Calculated properties

hydroxylated (101) face of α-cristobalite SiO2 with 4.9 OH nm⁻² present as single silanols, band of the O-H stretch of OH bonded to Hf and In (mixed with the O-H stretch of OH bonded to Hf; one mode per cell) at the reacting site after the step Hf-O-H* + InMe3 → Hf-O-InMe2* + CH4 (earlier: HfCl4 binds at O-H and loses Cl as HCl, then H2O replaces the grafted group's Cl with OH, releasing HCl (three times)), simulation cell of 1.6 nm² by DFT (PBEsol) (remark: not checked against measurements; noisy force constants; the product may have lower forms) → infrared band strength per cell for out-of-plane polarisation 44 km/mol
bare ruthenium (0001) substrate, band of the Ru-C stretch of C bonded to O and Ru (one mode per cell) at the reacting site after the step Ni(CO)4 → Ni(CO)3* + CO*, simulation cell of 1.0 nm² by rev-vdW-DF2 (remark: not checked against measurements; the product may have lower forms) → infrared band strength per cell for out-of-plane polarisation 2.0 km/mol
β-Si3N4(0001) with 6.0 NH2/nm² and 6.0 NH/nm², band of the antisymmetric Si-N stretch of NH bonded to two Si (one mode per cell) at the reacting site before the step N-H* + Hf(NEtMe)4 → N-Hf(NEtMe)3* + HNEtMe, simulation cell of 1.5 nm² by r2SCAN+rVV10 (remark: not checked against measurements; less sure, as it couples to atoms that were held) → infrared band strength per cell for out-of-plane polarisation 3.3 km/mol
hydrogen-terminated silicon (100)-(2×1) with one hydrogen atom at each end of every dimer, band of the C-C stretch of CH bonded to two C (mixed with the bend of CH bonded to two C; the highest in wavenumber of 3 such; one mode per cell) at the reacting site after the step Si-H* + CoCp2 → Si-C5H5* + CoH(C5H5), simulation cell of 1.2 nm² by rev-vdW-DF2 (remark: not checked against measurements; the product may have lower forms) → infrared band strength per cell for out-of-plane polarisation 0.1 km/mol
amorphous InGaZnO4 with a surface OH density of 6.9 nm⁻², band of the O-H stretch of OH bonded to Ga and In (one mode per cell) at the reacting site before the step O-SiH2(NEt2)* + H2O → O-SiH2(OH)* + HNEt2 (earlier: SiH2(NEt2)2 binds at O-H and loses NEt2 as HNEt2), simulation cell of 1.2 nm² by DFT (PBEsol) (remark: not checked against measurements; one small patch, and a learned potential made the glass; rough, from few k-points) → infrared intensity per cell, sum of the two in-plane polarizations 18 km/mol
hydroxylated alpha-Al2O3 (0001) carrying 15.3 × 10¹⁴ bridging OH/cm², band of the bend of OH bonded to two Al and Zn (the 3rd highest in wavenumber of 3 such; 2 modes per cell) at the reacting site after the step O-SiMe3* + ZnEt2 → O-ZnEt* + SiMe3Et (earlier: SiMe3(NMe2) binds at O-H and loses NMe2 as HNMe2), simulation cell of 1.4 nm² by DFT (PBEsol) (remark: not checked against measurements; another conformer than in r2SCAN+rVV10; the product may have lower forms; rough, from few k-points) → infrared intensity per cell, sum of the two in-plane polarizations 480 km/mol
clean Si0.75Ge0.25(001)(2×1), band of the bend of SiH bonded to Ge and two Si (2 modes per cell) at the reacting site after the step SiH4(g) → SiH3* + H* (at the two atoms of one dimer (bare Si and bare Si)), simulation cell of 2.4 nm² by r2SCAN+rVV10 (remark: not checked against measurements; the product may have lower forms) → infrared band strength per cell for out-of-plane polarisation 0.3 km/mol
hydroxylated m-HfO2(-111) with 2.3 terminal and 2.3 bridging OH groups per nm², band of the bend of OH bonded to two Hf (the 3rd highest in wavenumber of 5 such; 2 modes per cell) at the reacting site before the step O-H* + RuCp2 → O-Ru(C5H5)* + CpH, simulation cell of 1.3 nm² by DFT (PBEsol) (remark: not checked against measurements; rough, from few k-points) → infrared intensity per cell, sum of the two in-plane polarizations 320 km/mol